formula, system, theory, smallest Mn-Ir spacing around the Mn solute [Å], Q_Bader(Mn solute) [e], Hirshfeld-projected local moment on the Mn impurity atom [Bohr magnetons], Voronoi volume of the Mn solute [Å3]
Mn at the Σ3 symmetric tilt boundary with (111) boundary plane and [1-10] tilt axis in fcc Ir, "most energetically favourable site, 1 impurity atom per 0.77 nm²", DFT (r2SCAN), 2.71, 1.00, 3.47, 14.1